Compound & Space group & Functional & Result \\
\hline
Cd2STe & R3m & DFT (PBEsol) & density 5.449 g/cm³; mean distance to the nearest neighbour 2.599 Å; lattice constant a 4.352 Å; lattice constant c 21.43 Å; mean distance from the Cd site to its 4 nearest neighbours 2.676 Å \\
In₂Al₂P₃As & No. 156 & HSE06 hybrid DFT & calculated band gap 2.2 eV \\